Simulation summary

GGA-PBE run on wurtzite CdS [P63mc] finished: computed energy gap = 1.11 eV [observed: band gap = 2.42 eV (wurtzite, at Γ)]